Computed values

When C6H8N10 in P21/c is calculated with r2SCAN+rVV10, the stiffness matrix element C11 is 39.1 GPa, the stiffness matrix element C12 is 35.5 GPa, the stiffness matrix element C13 is 18.0 GPa, the stiffness matrix element C22 is 60.8 GPa, the stiffness matrix element C23 is 18.0 GPa and the stiffness matrix element C33 is 17.5 GPa.
We ran r2SCAN on Ti4TaIr in C2/m and found that its stiffness matrix element C44 is 73.7 GPa, its stiffness matrix element C55 is 61.3 GPa, its stiffness matrix element C66 is 68.6 GPa, its stiffness matrix element C15 is 9.2 GPa, its stiffness matrix element C25 is 3.1 GPa and its stiffness matrix element C35 is -7.1 GPa.
We ran r2SCAN on Y3Pd2Ag in P4/mmm and found that its stiffness matrix element C11 is 130 GPa, its stiffness matrix element C12 is 69.2 GPa, its stiffness matrix element C13 is 63.1 GPa, its stiffness matrix element C33 is 133 GPa, its stiffness matrix element C44 is 30.2 GPa and its stiffness matrix element C66 is 31.6 GPa.
We ran r2SCAN on PtPd4Nb in Cmmm and found that its stiffness matrix element C44 is 89.5 GPa, its stiffness matrix element C55 is 111 GPa and its stiffness matrix element C66 is 101 GPa.
We ran r2SCAN on ZnMn4Se8 in F-43m and found that its stiffness matrix element C11 is 70.8 GPa, its stiffness matrix element C12 is 40.7 GPa and its stiffness matrix element C44 is 31.4 GPa.
When Hg3Ta2SO4F10 in Fdd2 is calculated with r2SCAN+rVV10, the stiffness matrix element C44 is 4.5 GPa, the stiffness matrix element C55 is 9.8 GPa and the stiffness matrix element C66 is 27.0 GPa.
When Sc6C2OS3 in C2/m is calculated with r2SCAN, the stiffness matrix element C44 is 104 GPa, the stiffness matrix element C55 is 104 GPa, the stiffness matrix element C66 is 92.0 GPa, the stiffness matrix element C15 is -9.2 GPa, the stiffness matrix element C25 is 9.8 GPa and the stiffness matrix element C35 is 0.3 GPa.
We ran r2SCAN on Sn2Au4MgCa in R-3m (remark: elastically unstable) and found that its stiffness matrix element C11 is 117 GPa, its stiffness matrix element C12 is 62.0 GPa, its stiffness matrix element C13 is 45.4 GPa, its stiffness matrix element C33 is 57.9 GPa, its stiffness matrix element C44 is -0.2 GPa and its stiffness matrix element C14 is -8.5 GPa.
We ran r2SCAN on AlPt2Sr2 in C2/c and found that its stiffness matrix element C11 is 117 GPa, its stiffness matrix element C12 is 49.6 GPa, its stiffness matrix element C13 is 54.9 GPa, its stiffness matrix element C22 is 102 GPa, its stiffness matrix element C23 is 48.1 GPa and its stiffness matrix element C33 is 122 GPa.
When Y2AsSe in R-3m is calculated with r2SCAN, the stiffness matrix element C11 is 150 GPa, the stiffness matrix element C12 is 40.9 GPa, the stiffness matrix element C13 is 55.5 GPa, the stiffness matrix element C33 is 126 GPa, the stiffness matrix element C44 is 68.1 GPa and the stiffness matrix element C14 is 21.6 GPa.
We ran r2SCAN on Nb2ScC3 in Pnma and found that its stiffness matrix element C44 is 186 GPa, its stiffness matrix element C55 is 230 GPa and its stiffness matrix element C66 is 186 GPa.
We ran r2SCAN on Ba2CoCuN in P4/mmm and found that its stiffness matrix element C11 is 99.5 GPa, its stiffness matrix element C12 is 27.2 GPa, its stiffness matrix element C13 is 14.2 GPa, its stiffness matrix element C33 is 207 GPa, its stiffness matrix element C44 is 16.9 GPa and its stiffness matrix element C66 is 17.1 GPa.